rock-salt strontium monoselenide (space group Fm-3m) / PET-OMAD-S (machine-learned potential) / v_L (polycrystal) 4.046 km/s / polycrystalline shear wave velocity 2.398 km/s / elastic-constant Debye temperature T_D 255.2 K
dolomite MgCaC₂O₆ (space group R-3), at 3 GPa / PBE / effective mass of electrons 1.90 mₑ